Formula	Symmetry	Method	Remark	ΔHf [eV atom⁻¹]
AlCa₂Sr	P4/mmm	HSE06 hybrid DFT	-	-0.06
O₈SiSn₃	C2	DFT (PBEsol)	-	-1.68
KGaSe2	I4/mcm	r2SCAN meta-GGA	-	-1.11
Ba2NiSi3	Pmm2	MS-PBEl	-	-0.35
Cu₂NiTa	P4mm	HSE06 hybrid DFT	-	0.06
Cr₂MoV₂	Amm2	DFT-LDA	doubtful: it includes the strain energy of another functional's geometry	-0.05
PtCuGa2	I-4m2	DFT (PBEsol)	-	-0.35
CsLaO₂	R3m	r2SCAN meta-GGA	-	-2.83
HfNNb₂	P4/nmm	HSE06 hybrid DFT	doubtful: it includes the strain energy of another functional's geometry	-0.85
HfTi2GeO8	Imm2	r2SCAN meta-GGA	-	-3.07
F₆LiNaZr	P312	DFT (PBEsol)	-	-3.38
CaS₄W	I4₁/a	DFT (PBEsol)	-	-0.90